First-principles data

Compound & Space group & Method & Result \\
\hline
MnCrTi(PO4)3 & No. 161 & r²SCAN+U & rms displacement along one axis at 0 K (Mn) 0.049 Å; rms displacement along one axis at 0 K (Cr) 0.036 Å; rms displacement along one axis at 0 K (Ti) 0.038 Å; rms displacement along one axis at 0 K (P) 0.038 Å; rms displacement along one axis at 0 K (O) 0.059 Å \\
CuMg(SeO3)2 & No. 12 & r²SCAN & rms displacement along one axis at 0 K (Cu) 0.043 Å; rms displacement along one axis at 0 K (Mg) 0.054 Å; rms displacement along one axis at 0 K (Se) 0.040 Å; rms displacement along one axis at 0 K (O) 0.060 Å \\
BaPtSi & No. 198 & r²SCAN & rms displacement along one axis at 0 K (Ba) 0.039 Å; rms displacement along one axis at 0 K (Pt) 0.032 Å; rms displacement along one axis at 0 K (Si) 0.050 Å \\
LiHoS2 & R-3m & r²SCAN & rms displacement along one axis at 0 K (Li) 0.116 Å; rms displacement along one axis at 0 K (Ho) 0.035 Å; rms displacement along one axis at 0 K (S) 0.051 Å \\
FePO4·2H2O & No. 14 & r²SCAN+U & rms displacement along one axis at 0 K (Fe) 0.041 Å; rms displacement along one axis at 0 K (H) 0.138 Å; rms displacement along one axis at 0 K (P) 0.040 Å; rms displacement along one axis at 0 K (O) 0.063 Å \\
SrAuScS3 & P21/m & r²SCAN & rms displacement along one axis at 0 K (Sr) 0.047 Å; rms displacement along one axis at 0 K (Au) 0.035 Å; rms displacement along one axis at 0 K (Sc) 0.048 Å; rms displacement along one axis at 0 K (S) 0.052 Å \\
NiP2O6 & No. 15 & r²SCAN+U & rms displacement along one axis at 0 K (Ni) 0.040 Å; rms displacement along one axis at 0 K (P) 0.040 Å; rms displacement along one axis at 0 K (O) 0.058 Å \\
Dy2W3O12 & C2/c & r²SCAN & rms displacement along one axis at 0 K (Dy) 0.031 Å; rms displacement along one axis at 0 K (W) 0.030 Å; rms displacement along one axis at 0 K (O) 0.058 Å \\
BaMgS2 & No. 59 & r²SCAN+rVV10 & rms displacement along one axis at 0 K (Ba) 0.041 Å; rms displacement along one axis at 0 K (Mg) 0.057 Å; rms displacement along one axis at 0 K (S) 0.055 Å \\
α-AgGaO2 & R-3m & r²SCAN & rms displacement along one axis at 0 K (Ag) 0.039 Å; rms displacement along one axis at 0 K (Ga) 0.036 Å; rms displacement along one axis at 0 K (O) 0.051 Å \\
ordered Sr0.5Ca0.5As & No. 189 & r²SCAN+rVV10 & rms displacement along one axis at 0 K (Sr) 0.043 Å; rms displacement along one axis at 0 K (Ca) 0.052 Å; rms displacement along one axis at 0 K (As) 0.044 Å \\
Fe2P-type BaI2 & - & r²SCAN+rVV10 & rms displacement along one axis at 0 K (Ba) 0.046 Å; rms displacement along one axis at 0 K (I) 0.048 Å \\
La2H4S & R-3m & r²SCAN & rms displacement along one axis at 0 K (La) 0.033 Å; rms displacement along one axis at 0 K (H) 0.146 Å; rms displacement along one axis at 0 K (S) 0.052 Å \\
Rb3AuGe4 & No. 59 & r²SCAN & rms displacement along one axis at 0 K (Rb) 0.061 Å; rms displacement along one axis at 0 K (Au) 0.041 Å; rms displacement along one axis at 0 K (Ge) 0.051 Å \\
Ca3TeS2 & No. 164 & r²SCAN+rVV10 & rms displacement along one axis at 0 K (Ca) 0.051 Å; rms displacement along one axis at 0 K (Te) 0.038 Å; rms displacement along one axis at 0 K (S) 0.053 Å \\
Ca5Cr3O12Cl & P63 & r²SCAN+U & rms displacement along one axis at 0 K (Ca) 0.052 Å; rms displacement along one axis at 0 K (Cr) 0.042 Å; rms displacement along one axis at 0 K (Cl) 0.062 Å; rms displacement along one axis at 0 K (O) 0.064 Å \\
bulk Janus 3R-MoSeS & - & r²SCAN+rVV10 & rms displacement along one axis at 0 K (Mo) 0.032 Å; rms displacement along one axis at 0 K (Se) 0.037 Å; rms displacement along one axis at 0 K (S) 0.045 Å \\
Cu3CrSe4 & No. 215 & r²SCAN & rms displacement along one axis at 0 K (Cu) 0.051 Å; rms displacement along one axis at 0 K (Cr) 0.042 Å; rms displacement along one axis at 0 K (Se) 0.044 Å \\
ThCr2Si2-type SrCo2Si2 & - & r²SCAN & rms displacement along one axis at 0 K (Sr) 0.040 Å; rms displacement along one axis at 0 K (Co) 0.039 Å; rms displacement along one axis at 0 K (Si) 0.048 Å \\
Sm2MgIrO6 & No. 14 & r²SCAN & rms displacement along one axis at 0 K (Sm) 0.032 Å; rms displacement along one axis at 0 K (Mg) 0.047 Å; rms displacement along one axis at 0 K (Ir) 0.025 Å; rms displacement along one axis at 0 K (O) 0.055 Å \\
α-Cu2As2O7 & - & r²SCAN & rms displacement along one axis at 0 K (Cu) 0.044 Å; rms displacement along one axis at 0 K (As) 0.036 Å; rms displacement along one axis at 0 K (O) 0.064 Å \\
ordered Cs0.5Li0.5F & No. 15 & r²SCAN & rms displacement along one axis at 0 K (Cs) 0.048 Å; rms displacement along one axis at 0 K (Li) 0.081 Å; rms displacement along one axis at 0 K (F) 0.076 Å \\